Simulation summary

## single Cr adatom at an A step (with a square microfacet) of Ni(111)
RPBE results
first-neighbor distance to Ni at the foot of the step: 2.49 Å
Bader atomic charge at the step foot: 0.62 e
magnitude of the Hirshfeld spin moment at the step's foot: 3.88 Bohr magnetons